DFT results

According to rev-vdW-DF2, the cyclo-C(CH3)CH2CH2CH2CH2 adsorption structure on Ru(0001) (remark: this method missed its lab check) has a formation energy (against CH4(g) and H2(g)) of 3.86 eV.

According to r2SCAN+rVV10//rev-vdW-DF2, HCOO adsorbed on CH2CHCH2-precovered Mo(110) with 2.7 CH2CHCH2 per nm² (slab cell with a surface area of 1.12 nm²) (remark: the same calculation in rev-vdW-DF2 missed its lab check on clean surfaces) has a formation energy (against H2O(g), CH4(g) and H2(g)) of -0.09 eV and a change in adsorption energy from the clean surface (positive if weaker) of 0.02 eV.

At the HISS level, oxygen interstitial (O_i) in amorphous InGaZnO4 (at a site where it rests at charge 0 as a peroxide ion, with O bonded to Ga at 1.99 Å, Zn at 2.06 Å, In at 2.30 Å, and O bonded to Zn at 1.99 Å, Zn at 2.20 Å, Fermi level at the conduction band minimum, against ½O2) (remark: a learned potential made the glass; not checked against measurements, and a related check on crystals missed; a single hole may be bound too weakly; one site in one model) shows a formation energy (charge -1) of -0.27 eV.